crystal & space group & system & theory & remark & substitution energy E_sub [eV] \\
\hline
copper cobalt tin sulfide (Cu2CoSnS4) & #121 & Sb atom occupying a Co lattice site, 1/4 substitution & DFT (PBEsol) & - & 1.5 \\
Si4GeC3 & #215 & Sn atom occupying a Si lattice site, 1/16 substitution & optB88-vdW & doubtful: it includes the strain energy of another functional's geometry & 1.8 \\
gallium aluminum nitride (GaAlN2) & #156 & Si atom occupying an Al lattice site (site 2 of 3), 1/12 substitution & DFT (PBEsol) & - & 2.4 \\
tantalum germanide (Ta5Ge3) & #69 & In atom occupying a Ge lattice site (9-fold site), 1/12 substitution & DFT (PBE) & - & 2.1 \\
Ta2NbC3 & C2/m & P substituting for C (site 2 of 2), 1 in 15 & PET-OMat-S (machine-learned potential) & - & 1.3 \\
lithium magnesium silicide (Li2MgSi) & #215 & N atom occupying a Si lattice site, 1/8 substitution & DFT (PBEsol) & - & 0.9 \\
WSeS & P-6m2 & Te substituting for S, 1 in 8 & DFT-LDA & doubtful: it includes the strain energy of another functional's geometry & 1.4 \\
Zn4TeSe3 & #215 & In atom occupying a Zn lattice site, 1/16 substitution & DFT (PBEsol) & doubtful: it includes the strain energy of another functional's geometry & 1.0 \\
VCa3CAs2 & #187 & Lu atom occupying a vanadium lattice site, 1/4 substitution & DFT (PBE) & doubtful: it includes the strain energy of another functional's geometry & -1.8 \\
scandium aluminum oxide (ScAlO3) & #155 & Ga atom occupying an Al lattice site, 1/8 substitution & DFT (PBEsol) & - & 2.8 \\
AlMoB MAB phase & - & C atom occupying a B lattice site, 1/10 substitution & MACE-MPA-0 (machine-learned potential) & - & 2.5 \\
Li3Bi intermetallic & #194 & Sb atom occupying a Bi lattice site, 1/6 substitution & DFT-LDA & - & -0.4 \\
zinc blende GaP & #216 & S atom occupying a P lattice site, 1/16 substitution & PET-OMat-S (machine-learned potential) & - & -0.1 \\
IrCuAl2 & Cmme & Cd substituting for Al (12-fold site), under +1.2% of biaxial strain in the (010) plane (on the ordered crystal's own axes), 1 in 16 & DFT (PBEsol) & - & 1.7 \\
Pd2GeSi & #26 & Ni atom occupying a Si lattice site, 1/8 substitution & DFT (PBE) & doubtful & 0.9 \\
Ga3P2As & #156 & Si atom occupying a P lattice site (site 2 of 2), 1/8 substitution & DFT (PBEsol) & - & 1.6 \\
strontium cadmium arsenide (SrCd2As2) & #164 & Na atom occupying a Sr lattice site, biaxially strained by +1.2% in the ordered crystal's own (0001) plane, 1 out of 6 & DFT (PBE) & doubtful: it includes the strain energy of another functional's geometry & 2.1 \\
wurtzite ZnS & - & Se atom occupying a S lattice site, 1/18 substitution & DFT (PBEsol) & doubtful: it includes the strain energy of another functional's geometry & 0.4 \\
tantalum niobium carbide (Ta3NbC4) & #187 & Cl atom occupying a C lattice site (next to 5 Ta), 1/16 substitution & DFT (PBEsol) & doubtful: it includes the strain energy of another functional's geometry & 2.9 \\
InHF2 & P4/mmm & Ti substituting for In, 1 in 8 & MACE-MPA-0 (machine-learned potential) & - & -5.1 \\
SiGe & #24 & Bi atom occupying a Si lattice site (site 2 of 2), 1/16 substitution & r2SCAN meta-GGA & - & 1.7 \\
Al3GaAs2SbP & #6 & Zn atom occupying a Ga lattice site, 1/4 substitution & DFT (PBEsol) & doubtful & 0.5 \\
rock salt ScN & - & Zr atom occupying a Sc lattice site, 1/16 substitution & DFT (PBE) & - & -0.3 \\
Mo2W2S7Se & #156 & Cl atom occupying a Se lattice site, 1/4 substitution & MACE-MPA-0+D3(BJ) (machine-learned potential) & - & 0.1 \\